compound  symmetry  case  theory  result
AlBP2  R3m  -0.8% uniaxial strain along [0001]  DFT (PBEsol)  second-order elastic constant C33 288.3 GPa; second-order elastic constant C44 61.30 GPa; E_strained − E_unstrained 0.835 meV/atom; longitudinal stress in uniaxial tension (+) or compression (−) -2.095 GPa; νH 0.233; longitudinal wave velocity of the polycrystalline aggregate 8.858 km/s
lithium calcium germanate (Li2CaGeO4)  I-42m  -  DFT (PBEsol)  second-order elastic constant C33 84.19 GPa; second-order elastic constant C44 55.05 GPa; νH 0.274; longitudinal wave velocity of the polycrystalline aggregate 6.430 km/s; transverse wave speed cT in a polycrystalline solid 3.587 km/s; Debye temperature ΘD from the average sound velocity 538.6 K
zircon-type lutetium orthovanadate  I41/amd  -  DFT (PBEsol)  second-order elastic constant C33 317.3 GPa; second-order elastic constant C44 46.51 GPa; νH 0.334; longitudinal wave velocity of the polycrystalline aggregate 5.907 km/s; transverse wave speed cT in a polycrystalline solid 2.946 km/s; Debye temperature ΘD from the average sound velocity 421.9 K
delafossite silver indium oxide  R-3m  biaxially strained by +0.5% in the (0001) plane  DFT (PBEsol)  second-order elastic constant C33 314.0 GPa; second-order elastic constant C44 11.52 GPa; E_strained − E_unstrained 0.271 meV/atom; ⟨σ∥⟩ (tension positive) 0.964 GPa; νH 0.381
PbSb2O6  P-31m  -  DFT (PBEsol)  second-order elastic constant C33 102.3 GPa; second-order elastic constant C44 40.49 GPa; νH 0.305; longitudinal wave velocity of the polycrystalline aggregate 4.880 km/s; transverse wave speed cT in a polycrystalline solid 2.586 km/s; Debye temperature ΘD from the average sound velocity 351.3 K
KYO2  R-3m  -  BLYP  second-order elastic constant C33 133.4 GPa; second-order elastic constant C44 32.78 GPa; νH 0.235; longitudinal wave velocity of the polycrystalline aggregate 6.049 km/s; transverse wave speed cT in a polycrystalline solid 3.558 km/s; Debye temperature ΘD from the average sound velocity 457.5 K
Zn2STe  R3m  -0.5% axial strain in the [0001] direction  DFT (PBEsol)  second-order elastic constant C33 116.4 GPa; second-order elastic constant C44 23.53 GPa; E_strained − E_unstrained 0.276 meV/atom; longitudinal stress in uniaxial tension (+) or compression (−) -0.517 GPa; νH 0.306; longitudinal wave velocity of the polycrystalline aggregate 4.359 km/s
GaAlP2  P3m1  -1% biaxial strain in the (0001) plane  DFT (PBEsol)  second-order elastic constant C33 188.1 GPa; second-order elastic constant C44 38.04 GPa; E_strained − E_unstrained 2.538 meV/atom; ⟨σ∥⟩ (tension positive) -2.003 GPa; νH 0.275; longitudinal wave velocity of the polycrystalline aggregate 6.862 km/s